Within hybrid DFT (HSE06), Cs4Ag2TaNbSe8 (F222) is found to have a theoretical energy gap of 2.8 eV.